According to B3LYP-D4/C-PCM, the second transition state in the aqueous cleavage of the Si-O bond of Si(OH)3-OGa(OH)2(H2O) (a cluster model of a silicate of Ga) by F⁻ (3 further explicit waters, etchant at 1 mol/L, associative path; at this point: Si-O breaks) has a Si–O_LG distance (LG: leaving group) of 2.279 Å and an imaginary frequency magnitude of 136 cm^-1.
According to HSE06 hybrid DFT, an O vacancy near the interface of a SiO₂ layer on the polar faces of GaN (a-SiO₂/GaN(0001̄) N-face, interface 2, 5.9 Å into the a-SiO₂, site bonded to 2 Si) (remark: one site in one model; shallow levels aren't counted; includes a wider rearrangement of the stack) has a preferred charge state in the p-type limit (Fermi level at the GaN VBM) of 2 e and a stable charge state for the Fermi level at the GaN conduction band minimum of 0.00 e.